| Formula | Symmetry | System | Theory | Result | measured |
|---|---|---|---|---|---|
| layered perovskite TiSr2O4 | - | - | HSE06 | lattice constant a 3.882 Å; lattice constant c 12.54 Å | a = 3.886, c = 12.597 Å (K2NiF4 type) |
| monoclinic Ge3Bi2S6 | Cm, monoclinic | - | r2SCAN+rVV10 | lattice constant a 6.600 Å; lattice constant b 3.811 Å; lattice constant c 20.22 Å | - |
| trigonal TaZr2Ba3O9 | P-3m1, trigonal | - | r2SCAN | lattice constant a 5.894 Å; lattice constant c 7.219 Å | - |
| monoclinic Sn5Ge4Si7 | Pm, monoclinic | aluminum at the germanium position (site 2 of 4), dopant: Al, 25% | r2SCAN | lattice constant a 7.120 Å; lattice constant b 4.054 Å; lattice constant c 13.88 Å; mean distance from the doped site to its 4 nearest neighbours 2.526 Å; change in volume per atom -0.132 % | - |
| tetragonal NiRu4V3 | I4/mmm, tetragonal | - | r2SCAN | lattice constant a 4.211 Å; lattice constant c 11.77 Å; density 9.800 g/cm³; mean distance to the nearest neighbour 2.503 Å; shortest distance between two atoms 2.473 Å | - |
| AgTeF6 | P-31c | - | PBEsol | lattice constant a 5.727 Å; lattice constant c 10.47 Å | - |
| rhombohedral AlCdSbSe | R3m, rhombohedral | - | HSE06 | lattice constant a 4.352 Å; lattice constant c 21.24 Å | - |
| GeTiTe3 | - | 2D form | r2SCAN | lattice constant a 6.961 Å; height between the outermost atoms 3.570 Å | - |